DFT-r2SCAN gives Al migration along the Ti-terminated Rh(111)/TiN(111) coincidence interface (16:13 coincidence cell, rotation angle 13.9°, TiN strained by -0.4% and -0.4%) (remark: this method missed its lab check; an idealized interface; metastable, as the host can rebuild around the defect) an energy of the pair of substitutional Al and a vacancy on Rh sites above the most stable state of Al there of 1.40 eV.